Calculated properties

crystal	symmetry	system	method	remark	result	expt.
AlGa5As6	P31m	-	PBE+D3(BJ)	doubtful: it includes the strain energy of another functional's geometry	enthalpy of mixing ΔH_mix from the P63mc end members GaAs and AlAs 1.803 meV per atom	-
beta-Ga2O3	C2/m	Hg substituting for Ga (4-fold site), 25% Hg	WC	-	calculated widest gap in the density of states around EF 0.916 eV; calculated gap between the highest occupied and lowest unoccupied levels 0.000 eV	undoped Ga2O3 (β, C2/m): band gap = 4.85 eV
SnSi4	#8	-	DFT (PBEsol)	-	unit-cell parameter a 6.920 angstrom; b-axis length 3.998 angstrom; length of lattice vector c 16.52 angstrom	-
In3Ga2PAs4	Imm2	(100) surface, 6.3 Å film	DFT (PBE)	-	electron affinity χ 4.52 eV	-